{"compound": "fluorinated monoclinic HfO2(001) surface with 7.6 bridging F atoms per nm²", "system": "F atom (bonded to C; F-C 1.31 Å; one of 2 alike) of intact adsorbed hexafluoroacetylacetone (enol), coverage 0.95 per nm²", "method": "HSE06 ΔSCF on r2SCAN+rVV10 geometries", "remark": "its lab check passed, but had no case like this; one of several forms of this termination; the surface is metastable, as it has a lower form; at best metastable, as a reacted form is lower", "F 1s binding energy (referenced to the vacuum level of the adsorbate-free surface, calibrated to one measured line) [eV]": 694.34}
{"compound": "Si(100)-(2×1) with two F atoms per dimer, one at each end", "system": "surface F atom (bonded to Si, and to Zr of the adsorbate; 0.1 Å above the adsorbate-free surface's top heavy atom) beside intact adsorbed Zr(NMe2)4, coverage 0.85 per nm²", "method": "PBEsol ΔSCF on r2SCAN+rVV10 geometries", "remark": "its lab check passed, but had no case like this; at best metastable, as a reacted form is lower", "F 1s binding energy (referenced to the vacuum level of the adsorbate-free surface, calibrated to one measured line) [eV]": 690.49}